Task: estimate the GGA-PBE result for cubic MgNi in No. 221.
Answer: cell volume per atom 14.2 Å3/atom

Task: estimate the r2SCAN+rVV10 result for cubic NbAlBa₂O₆ in No. 225 (remark: doubtful).
Answer: electron effective mass m* 1.05 m_e

Q: What does MACE-MPA-0 (machine-learned potential) give for monoclinic CuAgHf₄ in No. 12?
A: The cell volume per atom is 19.7 Å3/atom.

Task: estimate the SCC-DFTB+LJ (tight binding) result for a 2D form of C (+4.8% in-plane uniaxial strain perpendicular to the shortest lattice vector, other dimensions fixed).
Answer: minimum optical phonon frequency ω_min at the Γ point (imaginary modes negative) 802.0 cm-1

Q: What does GGA-PBEsol give for GaAl3O6 in Cm (+1.2% shear strain between [100] and [010])?
A: The average nearest-neighbor distance ⟨d_NN⟩ is 1.818 angstrom, the shortest Al nearest-neighbour distance is 1.777 angstrom and the longest Al–neighbour distance in the first coordination sphere is 2.023 angstrom.

Task: estimate the HSE result for a sheet of Cd2SSe (remark: doubtful).
Answer: IP 5.19 eV

Q: What does DFT-LDA give for monoclinic Sn₄AgAu₂Ni in No. 10?
A: The DOS within ~0.2 eV of E_F is 0.367 states/eV per atom.

Q: What does WC give for cubic In₂MgS₄ in No. 227?
A: The calculated E_g (direct) is 1.702 eV.

Q: What does GGA-PBEsol give for SnGe2C3 in Cm?
A: The cell volume per atom is 13.2 Å3/atom.

Q: What does GGA-PBE give for trigonal Cu₂Pt in No. 164 (+1.5% biaxial strain in (0001), no Poisson relaxation) (remark: without LO-TO splitting)?
A: The highest phonon wavenumber at q = 0 (without LO–TO splitting) is 222 cm-1.

Measurements on Si0.5Ge0.5 (alloy, amorphous) find an optical gap of 1.43 eV (film, hydrogenated a-Si,Ge:H, about 50 at.% Ge, magnetron sputtered, Tauc plot).
Task: estimate the PBE0@PBE result for zinc-blende Si₀.₅Ge₀.₅ (biaxially strained by -0.75% in the (001) plane).
Answer: calculated electronic band gap 1.60 eV

Task: estimate the r²SCAN result for orthorhombic SnReS₂Te₂ in No. 44 (biaxially strained by +1% in the (100) plane).
Answer: calculated electronic band gap 0.00 eV

Experimentally, unstrained Mg (hcp, P63/mmc) has a highest zone-centre phonon of 7.23 THz (290 K, Γ3+ mode, from force-constant fit to measured phonon data).
Q: What does GGA-PBE give for α-Mg (+3% biaxial strain in (10-10), no Poisson relaxation) (remark: without LO-TO splitting)?
A: The highest phonon wavenumber at q = 0 (without LO–TO splitting) is 234 cm-1.

Task: estimate the MACE-MPA-0 (machine-learned potential) result for tetragonal ordered LaGa₀.₅Al₀.₅S₃ in No. 123.
Answer: minimum optical phonon frequency ω_min at the Γ point (imaginary modes negative) -107.2 cm-1

Task: estimate the r²SCAN result for triclinic MnAgPO₄ in No. 2.
Answer: magnetic moment 0.00 μB/atom

Q: What does MACE-MPA-0 (machine-learned potential) give for rhombohedral ordered HgS₀.₆Se₀.₄ in No. 160?
A: The Hill-averaged shear modulus G_H is 13.49 GPa, the VRH Young's modulus is 36.70 GPa, the single-crystal elastic constant C11 is 62.16 GPa, the single-crystal elastic constant C12 is 37.57 GPa, the single-crystal elastic constant C13 is 29.58 GPa and the single-crystal elastic constant C33 is 76.48 GPa.